Simulation summary

VGe2 [I4/mmm] was studied in r2SCAN, where its density equals 7.506 g/cm³, its mean distance to the nearest neighbour equals 2.638 Å, its lattice constant a equals 3.259 Å, its lattice constant c equals 8.175 Å and its mean distance from the V site to its 10 nearest neighbours equals 2.677 Å.
Within r2SCAN, LuMgNO [P4/mmm] is found to have a density of 8.018 g/cm³, a mean distance to the nearest neighbour of 2.232 Å, a lattice constant a of 3.261 Å, a lattice constant c of 4.464 Å and a mean distance from the Mg site to its 6 nearest neighbours of 2.281 Å.
Zr2TiTe2 [Cmcm] was studied in r2SCAN+D3(BJ), where its density equals 6.638 g/cm³, its mean distance to the nearest neighbour equals 2.898 Å, its lattice constant a equals 5.174 Å, its lattice constant b equals 18.14 Å, its lattice constant c equals 5.175 Å and its mean distance from Zr to its 10 nearest neighbours equals 3.102 Å.
Within HSE06, LaAgCdAs2 [P3m1] is found to have a density of 6.948 g/cm³, a mean distance to the nearest neighbour of 2.780 Å, a lattice constant a of 4.433 Å, a lattice constant c of 7.148 Å and a mean distance from the As site to its 7 nearest neighbours of 2.887 Å.
TiMnSn2O8 [Immm] was studied in r2SCAN, where its density equals 5.911 g/cm³, its mean distance to the nearest neighbour equals 1.942 Å, its lattice constant a equals 6.128 Å, its lattice constant b equals 6.525 Å, its lattice constant c equals 6.579 Å and its mean distance from the Mn site to its 6 nearest neighbours equals 1.923 Å.
Within HSE06+D3, YSeI [Pmmn] is found to have a density of 4.491 g/cm³, a mean distance to the nearest neighbour of 2.895 Å, a lattice constant a of 4.225 Å, a lattice constant b of 5.612 Å, a lattice constant c of 9.194 Å and a mean distance from the Se site to its 4 nearest neighbours of 2.842 Å.
Within HSE06, Ca2AsH [P-3m1] is found to have a density of 2.518 g/cm³, a mean distance to the nearest neighbour of 2.903 Å, a lattice constant a of 4.137 Å, a lattice constant c of 6.944 Å and a mean distance from the As site to its 6 nearest neighbours of 2.849 Å.
Al3Rh2 [P-3m1] was studied in r2SCAN, where its density equals 6.237 g/cm³, its mean distance to the nearest neighbour equals 2.500 Å, its lattice constant a equals 4.159 Å, its lattice constant c equals 5.096 Å and its mean distance from the Rh site to its 11 nearest neighbours equals 2.650 Å.
Within r2SCAN, Ba2ScSbO6 [Fm-3m] (+1.5% biaxial strain in the (001) plane) is found to have a density of 6.293 g/cm³, a mean distance to the nearest neighbour of 2.195 Å, a shortest distance from O to its first shell of neighbours of 1.988 Å, a longest distance from O to its first shell of neighbours of 2.154 Å and a strain normal to the (001) plane of -0.923 %. In experiments on unstrained Ba2ScSbO6 (tetragonal), the density is 6.54 g/cm³.
Within r2SCAN, Ru2Rh4In5Ga [I4mm] is found to have a density of 10.91 g/cm³, a mean distance to the nearest neighbour of 2.716 Å, a lattice constant a of 4.492 Å, a lattice constant c of 18.97 Å, a mean distance from Ga to its 8 nearest neighbours of 2.709 Å and a mean distance from In to its 8 nearest neighbours of 2.755 Å.
Within r2SCAN, Ba2HfTaO6 [Fm-3m] is found to have a density of 8.585 g/cm³, a mean distance to the nearest neighbour of 2.216 Å, a lattice constant a of 8.266 Å and a mean distance from the Hf site to its 6 nearest neighbours of 2.102 Å.
carbon bisulfide [C2/c] was studied in r2SCAN+D3(BJ), where its density equals 1.592 g/cm³, its mean distance to the nearest neighbour equals 1.552 Å, its lattice constant a equals 8.006 Å, its lattice constant b equals 7.970 Å, its lattice constant c equals 5.824 Å and its β of the conventional cell equals 121.3 °. In the lab, CS2 (phase not stated) shows a density of 1.5539 g/cm³ (157.5 K).
GeHf3C3Sn [Pmm2] was studied in r2SCAN+rVV10, where its density equals 8.694 g/cm³, its mean distance to the nearest neighbour equals 2.205 Å, its lattice constant a equals 3.517 Å, its lattice constant b equals 3.596 Å, its lattice constant c equals 11.52 Å and its mean distance from the Hf site to its first shell of neighbours equals 2.158 Å.
CaPtAuIn [R3m] was studied in r2SCAN, where its density equals 10.29 g/cm³, its mean distance to the nearest neighbour equals 2.792 Å, its lattice constant a equals 4.669 Å, its lattice constant c equals 14.02 Å and its mean distance from the Ca site to its 14 nearest neighbours equals 3.324 Å.
ZnInAlSeS3 [P1] was studied in HSE06, where its density equals 3.811 g/cm³, its mean distance to the nearest neighbour equals 2.323 Å, its lattice constant a equals 5.618 Å, its lattice constant b equals 5.614 Å, its lattice constant c equals 6.540 Å and its mean distance from S to its 3 nearest neighbours equals 2.367 Å.
Within r2SCAN, Ca2ThS4 [Cmmm] is found to have a density of 3.797 g/cm³, a mean distance to the nearest neighbour of 2.812 Å, a lattice constant a of 8.029 Å, a lattice constant b of 11.59 Å, a lattice constant c of 4.140 Å and a mean distance from S to its 4 nearest neighbours of 2.851 Å.
NbW7 [P4/mmm] was studied in r2SCAN, where its density equals 17.78 g/cm³, its mean distance to the nearest neighbour equals 2.752 Å, its lattice constant a equals 4.496 Å, its lattice constant c equals 6.376 Å and its mean distance from the Nb site to its 8 nearest neighbours equals 2.763 Å.
SrPtSb2 [Cmmm] was studied in PBEsol, where its density equals 8.208 g/cm³, its mean distance to the nearest neighbour equals 2.754 Å, its lattice constant a equals 6.093 Å, its lattice constant b equals 8.266 Å, its lattice constant c equals 4.228 Å and its mean distance from the Sb site to its 3 nearest neighbours equals 2.831 Å.
WMn2Pt [P4/mmm] was studied in PBEsol, where its density equals 15.70 g/cm³, its mean distance to the nearest neighbour equals 2.611 Å, its lattice constant a equals 3.798 Å, its lattice constant c equals 3.584 Å and its mean distance from the W site to its 12 nearest neighbours equals 2.636 Å.
Ga2Al2NSb3 [Cm] was studied in r2SCAN, where its density equals 5.077 g/cm³, its mean distance to the nearest neighbour equals 2.311 Å, its lattice constant a equals 13.37 Å, its lattice constant b equals 3.995 Å, its lattice constant c equals 7.135 Å and its β of the conventional cell equals 100.6 °.
Ti5WC3 [P3m1] was studied in r2SCAN, where its density equals 6.536 g/cm³, its mean distance to the nearest neighbour equals 2.112 Å, its lattice constant a equals 3.033 Å, its lattice constant c equals 14.65 Å and its mean distance from the Ti site to its 3 nearest neighbours equals 2.111 Å.
Fe2NiZnC [P4/mmm] was studied in r2SCAN, where its density equals 7.560 g/cm³, its mean distance to the nearest neighbour equals 2.052 Å, its mean distance from Fe to its 2 nearest neighbours equals 1.895 Å and its mean distance from Ni to its 2 nearest neighbours equals 1.894 Å.
Within PBEsol, strontium hexafluorogermanate [R-3] is found to have a density of 3.386 g/cm³ and a mean distance to the nearest neighbour of 1.886 Å.
Within r2SCAN+D3(BJ), ZrSnS4 [P-3m1] (m/n superlattice, m = 1, n = 1) is found to have a density of 4.108 g/cm³, a mean distance to the nearest neighbour of 2.566 Å, a lattice constant a of 3.665 Å, a lattice constant c of 11.76 Å, a mean distance from Sn to its 6 nearest neighbours of 2.570 Å and a mean distance from Zr to its 6 nearest neighbours of 2.562 Å.
Within r2SCAN, MoAs [P4/nmm] is found to have a density of 9.075 g/cm³, a mean distance to the nearest neighbour of 2.551 Å, a lattice constant a of 3.286 Å, a lattice constant c of 5.791 Å and a mean distance from the As site to its 14 nearest neighbours of 2.922 Å.
CaCu [Pm-3m] was studied in r2SCAN, where its density equals 3.904 g/cm³, its mean distance to the nearest neighbour equals 3.059 Å, its lattice constant a equals 3.532 Å and its mean distance from the Cu site to its 8 nearest neighbours equals 3.059 Å. In the lab, CaCu (α, Pnma) shows a density of 3.52 g/cm³ (X-ray diffraction).
Within r2SCAN, Ru4TiO8 [C2/m] is found to have a density of 6.426 g/cm³, a mean distance to the nearest neighbour of 1.943 Å, a lattice constant a of 12.74 Å, a lattice constant b of 2.808 Å, a lattice constant c of 10.46 Å and a β of the conventional cell of 126.8 °.
Within r2SCAN, Hf2ZrVN4 [Pmm2] is found to have a density of 10.44 g/cm³, a mean distance to the nearest neighbour of 2.212 Å, a lattice constant a of 3.070 Å, a lattice constant b of 5.412 Å, a lattice constant c of 5.313 Å and a mean distance from the V site to its 6 nearest neighbours of 2.199 Å.
calcium dioxide [Pa-3] was studied in r2SCAN, where its density equals 2.994 g/cm³, its mean distance to the nearest neighbour equals 1.788 Å, its lattice constant a equals 5.428 Å and its mean distance from the Ca site to its 6 nearest neighbours equals 2.361 Å. As measured, CaO2 (I4/mmm) has a density of 3.23 g/cm³.
NiPd5 [Cmmm] was studied in r2SCAN, where its density equals 11.40 g/cm³, its mean distance to the nearest neighbour equals 2.688 Å, its lattice constant a equals 3.852 Å, its lattice constant b equals 11.53 Å, its lattice constant c equals 3.878 Å and its mean distance from the Ni site to its 12 nearest neighbours equals 2.706 Å.
tin monophosphide [R3m] was studied in r2SCAN+D3(BJ), where its density equals 4.692 g/cm³, its mean distance to the nearest neighbour equals 2.530 Å, its lattice constant a equals 3.916 Å, its lattice constant c equals 23.93 Å and its mean distance from the Sn site to its 4 nearest neighbours equals 2.611 Å. As measured, SnP (hexagonal) has a density of 4.98 g/cm³ (298 K).
Within r2SCAN, Y3N2 [P-3m1] is found to have a density of 5.314 g/cm³, a mean distance to the nearest neighbour of 2.395 Å, a lattice constant a of 3.493 Å, a lattice constant c of 8.714 Å and a mean distance from the Y site to its first shell of neighbours of 2.432 Å.